Simulation summary

[LAK on r2SCAN geometries] non-crystalline In2O3, O vacancy (charge +1; the missing O was bonded to 3 In; nearest metals In at 2.0 Å, In at 2.1 Å, In at 2.5 Å, In at 3.4 Å and In at 3.7 Å) (remark: not checked against measurements; a learned potential made the glass; this form is never the stable one in HSE06): standard deviation of the whole ESR pattern from In, Ga and H hyperfine splittings = 221.8 mT, standard deviation of the whole ESR pattern from In, Ga and H hyperfine splittings (without the nucleus that adds most) = 107.5 mT, participation ratio of the spin (as a share of a cell of about 180 atoms) = 0.054
[r²SCAN] amorphous In-Zn mixed oxide with a molar In-to-Zn ratio of 1:2, O atom (bonded to 2 In and 2 Zn; 2.72 Å from the defect) at an O vacancy (charge 0; the missing O was bonded to 2 In and 2 Zn; nearest metals In at 1.5 Å, Zn at 1.9 Å, In at 2.6 Å, Zn at 3.0 Å and Zn at 3.0 Å) (remark: such values missed their lab check; a learned potential made the glass): quadrupole coupling C_Q of ¹⁷O = 2.12 MHz, field-gradient asymmetry η = 0.85
[RPBE on rescaled r2SCAN geometries] copper in Fm-3m, #225, substitutional-interstitial Ru-N pair (Ru on the Cu site), periodic simulation cell of 108 sites (remark: not checked against measurements): binding energy (of the most stable configuration found, positive if they attract) = 0.648 eV
[HSE06 on r2SCAN geometries] amorphous indium gallium zinc oxide with an atomic ratio of In:Ga:Zn = 2:1:1, In atom (bonded to 6 O at 2.07 to 2.31 Å), no defects, quench #3 (remark: such values missed their lab check, which had only other elements; a learned potential made the glass): quadrupole coupling C_Q of ¹¹⁵In = -231 MHz
[ωB97M-V//PBE0-D3(BJ)] the gas-phase reaction [MgF2]2 → 2 MgF2 (remark: not checked against measurements): dissociation enthalpy at 298 K = 246.6 kJ/mol, Gibbs energy of reaction at 298 K and 1 bar = 205 kJ/mol, Gibbs energy of reaction at 500 K and 1 bar = 175 kJ/mol, Gibbs energy of reaction at 700 K and 1 bar = 146 kJ/mol
[B2GP-PLYP-D3(BJ)//ωB97X-D3(BJ)] the gas-phase dissociative electron attachment e⁻ + InMe(OAc) → InMe + OAc⁻ (remark: not checked against measurements): thermochemical threshold energy at 0 K = -0.32 eV
[HSE06+rVV10 on r2SCAN+rVV10 geometries] single Ir atom on free-standing monolayer 1H-WSe2 with a single W vacancy (remark: not checked against measurements; a trap on the path costs more to leave; from below, a trap on the path costs more to leave; leaving the opening costs more): barrier to pass through the sheet from where it lands (from above) = 0.20 eV, barrier to pass through the sheet from where it lands (from below) = 0.20 eV
[r2SCAN-D4//PBE0-D3(BJ)] gas-phase reaction Cr(CO)5(SMe2) → Cr(CO)5 + Me2S (remark: this method missed its lab check): bond dissociation enthalpy at 298 K = 143.6 kJ/mol
[rev-vdW-DF2] Al(CH3)3 adsorbate on the Al/Ni-terminated NiAl(110) facet: shortest bond from adsorbate Al to surface Ni = 2.67 Å, shortest bond from adsorbate Al to surface Al = 2.71 Å, shortest bond from adsorbate C to surface Al = 2.20 Å, longest Al-C bond length within the adsorbate = 2.20 Å
[r2SCAN on r2SCAN+rVV10 geometries] amorphous HfO2 with 6.7 OH per nm², intact adsorbed NF3, coverage 0.84 per nm² (remark: one small patch, and a learned potential made the glass): shift of the vacuum level by the adsorbate (relative to the adsorbate-free surface) = -0.05 eV
[r²SCAN] gold in Fm-3m, #225, W_Au at the (111) intrinsic stacking fault: magnetic moment of W (on the site nearest the fault plane) = 1.35 μB, magnetic moment of W (far from the fault) = 1.21 μB
[one-shot HSE06 on r2SCAN+rVV10 orbitals and geometries] isolated slab of 2 cation layers cleaved from bulk brookite TiO2 parallel to (111), 9.2 x 5.4 x 5.1 Å reference cell for hkl, uncovered surfaces (remark: not checked against measurements; these methods wrongly put other TiO2 phases below rutile): energy relative to the bulk rutile (P42/mnm) phase = 451.0 meV per cation, energy of the crystal that it was cut from relative to the bulk rutile (P42/mnm) phase = -42.7 meV per cation
[transition-state theory on rev-vdW-DF2//r2SCAN+rVV10 (no better than guessing on published processes)] bare Cu(111) versus amorphous SiO2 with 4.1 OH per nm², initial uptake of isopropoxodimethylaluminium with no inhibitor, precursor at 10 Pa (remark: this method missed its lab check on sticking probabilities; first steps on ideal surfaces, not a film's selectivity; one patch of a glass that a learned potential made; the limits are for a further step that takes 1 s or no time; the reference surface relaxed to a lower form; the slab has a lower form; this approach missed its lab check on selectivity; uptake on Cu(111) may be too high; uptake on SiO2 may be too high): lower limit of log10 of the uptake rate on Cu(111) over that on SiO2 (250 °C) = -1.3, lower limit of log10 of the uptake rate on Cu(111) over that on SiO2 (350 °C) = -1.9, upper limit of log10 of the uptake rate on Cu(111) over that on SiO2 (250 °C) = -0.1, upper limit of log10 of the uptake rate on Cu(111) over that on SiO2 (350 °C) = -0.4
[vdW-DF2] F2 adsorbed on Ru(0001), with a full layer of H in fcc hollows, coverage 0.99 per nm², reacted: split into HF (with H from the surface, unbound) and F (on Ru), 1 F-F bond opened: shortest bond from adsorbate F to surface H = 0.95 Å
[r2SCAN+rVV10] S-covered Ni(111) at a coverage of 9.6 S atoms/nm², starting from the clean surface, periodic surface cell, 0.62 nm² in area (remark: a rebuilt layer, which a real surface needn't reach; from a provisional projection; its electronic state is in doubt): mean S-Ni ICOHP (added S bonded to 4 Ni) = -2.38 eV, mean S-Ni bond order ICOBI (added S bonded to 4 Ni) = 0.37
[r²SCAN] amorphous indium gallium zinc oxide with an atomic ratio of In:Ga:Zn = 1:1:2, Zn atom (bonded to 4 O at 1.91 to 2.02 Å), no defects, quench #5 (remark: such values missed their lab check; a learned potential made the glass): quadrupole coupling C_Q of ⁶⁷Zn = 17.1 MHz, field-gradient asymmetry η = 0.59
[optB88-vdW//rev-vdW-DF2] surface reaction SiClF3* → SiF3* + Cl* on the Ni-terminated δ-Ni2Si(100) surface (axes b < a < c) (remark: the same calculation in rev-vdW-DF2 missed its lab check): activation barrier from the adsorbed reactant = 0.37 eV, energy of the transition state relative to the gas-phase reactant = -0.18 eV
[PBE0-D3(BJ)/SMD//B3LYP-D4] F⁻-facilitated Si–Si hydrolysis step in aqueous silicon etching (cluster model SiH2(SiH3)-SiH3), with 3 extra water molecules treated explicitly, 1 mol L⁻¹ etchant, direct pathway involving no adduct (remark: this method missed its lab check; the change with temperature is unreliable; rough, as its top isn't a saddle): log10 of the Eyring rate per bond in s⁻¹ (80 °C, 1 mol/L of etchant) = -5.4
[ωB97M-V//ωB97X-D3(BJ)] gas-phase dissociation Se(SiMe3)⁺ → Se⁺ + SiMe3 (remark: not checked against measurements): dissociation energy at 0 K = 4.80 eV
[HSE06 (partly with r2SCAN force constants) + T-matrix and Boltzmann transport] cubic BAs in F-43m, Zr on B's site, charge +1, Zr relaxed off the site, no free-carrier scattering, 1e20 defects/cm³ (remark: the same calculation in r2SCAN missed its lab check on dopants that give free carriers; from a small supercell, whose images affect the defect strongly): lattice thermal conductivity at 300 K (free paths limited by boundaries to 20 nm) = 15.5 W/(m K), lattice thermal conductivity at 300 K (free paths limited by boundaries to 100 nm) = 32.3 W/(m K), lattice thermal conductivity at 300 K (free paths limited by boundaries to 1000 nm) = 52.4 W/(m K)
[LAK ΔSCF on r2SCAN geometries] reduced-density amorphous InGaZnO4 (ρ = 4.75 g cm⁻³), O atom (of a hydroxyl; neighbours In at 2.22 Å (which has 5 O), In at 2.27 Å (5 O), In at 2.33 Å (5 O); H at 0.980 Å; 0.98 Å from the defect) at an O vacancy holding two H (charge +2; as one H on metal and a hydroxyl; the missing O was bonded to 2 In, 1 Ga and 1 Zn; nearest metals Ga at 1.9 Å, In at 2.2 Å, In at 2.6 Å, Zn at 2.6 Å and Zn at 3.5 Å) (remark: a learned potential made the glass; without the cell's charged background, about 0.2 eV higher per unit of positive charge): core-level O 1s binding-energy shift (relative to its element's mean in the defect-free film) = 2.05 eV
[r2SCAN + spin-orbit coupling + Boltzmann transport with a constant mean free path] La3Ru8B6 in Fmmm, #69, r²SCAN geometry, a < b < c setting (remark: the same calculation in r2SCAN missed its lab check; a component's sign depends on the scattering that is assumed): ordinary weak-field Hall coefficient at 295 K (negative if electron-like) (field along a) = -0.815 ×10⁻¹⁰ m³/C, ordinary weak-field Hall coefficient at 295 K (negative if electron-like) (field along b) = 2.04 ×10⁻¹⁰ m³/C, ordinary weak-field Hall coefficient at 295 K (negative if electron-like) (field along c) = -0.844 ×10⁻¹⁰ m³/C, ordinary weak-field Hall coefficient at 295 K (negative if electron-like) (averaged over directions) = 0.128 ×10⁻¹⁰ m³/C
[r2SCAN+rVV10] bare Mo(110), C atom (bonded to 3 C, and to Mo of the surface) of intact adsorbed benzaldehyde, coverage 0.89 per nm²: bond length C-C = 1.45 Å, bond length C-Mo (to the surface) = 2.17 Å, height above the adsorbate-free surface's top heavy atom = 2.2 Å
[RPBE + Boltzmann transport] C40 VSi2 in P6222 (remark: the same calculation in r2SCAN missed its lab check): phonon-limited resistivity at 373 K (along a) = 88.4 μΩ cm, phonon-limited resistivity at 373 K (along c) = 46.6 μΩ cm, phonon-limited resistivity at 373 K (averaged over directions) = 68.1 μΩ cm